DFT results

| Crystal | Symmetry | Method | mh* (∥ b) [m_0] |
|---|---|---|---|
| RbHS2O7 | P21/c | r2SCAN | 47 |